With transition-state theory on HSE06-D3(BJ)//r²SCAN+rVV10, we obtain for the reaction [CHO2]* + Hf(NMe2)4 → NMe2* + [CHO2]Hf(NMe2)3 (Hf(NMe2)4 = tetrakis(dimethylamido)hafnium) at a full inhibitor layer of HCOOH (bound by HCOOH + OH* → CHO2* + H2O; 4.1 per nm²), less one molecule per cell, on amorphous SiO₂ with 4.1 OH/nm² (1.45 nm² cell, gas at 10 Pa) (remark: not checked against measurements; a higher saddle may lie on the way; one patch of a glass that a learned potential made; the slab has a lower form; with estimated vibrations) a log10 of the site-normalized net reaction rate in s⁻¹ at 150 °C, with competing channels neglected of -7.7, a log10 of the site-normalized net reaction rate in s⁻¹ at 250 °C, with competing channels neglected of -7.2 and a log10 of the site-normalized net reaction rate in s⁻¹ at 350 °C, with competing channels neglected of -6.9.

With transition-state theory on r²SCAN+rVV10, we obtain for the reaction C5HF6O2* + H* → Hhfac at a full inhibitor layer of hexafluoroacetylacetone (enol) (bound by Hhfac + NH2* → C5HO2F6* + NH3; 1.7 per nm²) on amorphous Si3N4 with 4.3 NH2 and 4.3 NH per nm² (1.16 nm² cell) (remark: this method missed its lab check on layers' densities and losses; its edge-sharing tetrahedra may be unusually reactive; one patch of a glass that a learned potential made; the slab has a lower form) a log10 of the site-normalized net reaction rate in s⁻¹ at 150 °C, with competing channels neglected of -31.8, a log10 of the site-normalized net reaction rate in s⁻¹ at 250 °C, with competing channels neglected of -23.1, a log10 of the site-normalized net reaction rate in s⁻¹ at 350 °C, with competing channels neglected of -17.3 and a log10 of the site-normalized net reaction rate in s⁻¹ at 450 °C, with competing channels neglected of -13.1.